Computed values

Calculations on near-interfacial V_O in an amorphous Hf0.5Zr0.5O2/SiO2 bilayer, both layers amorphous (3.1 Å into the amorphous SiO2 from interface 1, at a site bonded to 2 Si) with HSE06 (remark: one site in one model; a metastable level; a nearby site is lower; a lower state of another sort isn't counted; this method missed its lab check) yield a defect level (+1/0) above EV of a-Hf0.5Zr0.5O2 of 2.27 eV, an energy from the +1/0 transition level up to the amorphous Hf0.5Zr0.5O2 CBM of 3.04 eV, a defect level (+1/0) above EV of a-SiO2 of 3.03 eV and an energy from the +1/0 transition level up to the amorphous SiO2 CBM of 4.44 eV.